compound, symmetry, functional, RPA formation energy per S atom [eV]
Cu4 S4 Ti1, I-42m, derived from the RPA on formation and cohesion (on r²SCAN's orbitals), -1.58
Ba1 S2 Sn1, P2₁/c, derived from the RPA on formation and cohesion (on r²SCAN's orbitals), -3.06